Crystal  Space group  Case  Functional  Remark  Result  experiment
Zr5GeSb3  #193  -  r²SCAN  -  bulk modulus 121 GPa  -
Mg2Cd3TeS4  #119  (100)-oriented surface  r²SCAN  -  surface energy 0.5 J/m²  -
magnesium cadmium selenide (Mg2CdSe3)  #36  -  HSE  -  strongest infrared line in HSE06 266 cm⁻¹; strength of the strongest infrared line in HSE06 357 km/mol per formula unit; strength per volume of all the infrared lines in HSE06 8.99 km/mol per Å³; share of the strongest infrared line in the strength of all, in HSE06 24 %; highest vibration at Γ, without the longitudinal shift, in HSE06 286 cm⁻¹  -
neodymium rhodium silicide (Nd3Rh3Si)  #63  -  r²SCAN  4f moments left out  net magnetic moment 0.0 μB per atom  -
chalcopyrite LiGaTe2  I-42d  -  DD-RSH-CAM with spin-orbit coupling  -  computed band gap 2.7 eV  band gap 2.31 eV (chalcopyrite)
iron cobalt germanide (Fe2Co3Ge)  #164  (11-20)-oriented surface  r²SCAN  -  surface energy 2.2 J/m²  -
Tm4BS3  #65  -  r²SCAN  -  volume 20 Å³ per atom  -
indium tin telluride (In4SnTe8)  #160  -  HSEsol  -  net magnetic moment 0.0 μB per atom  -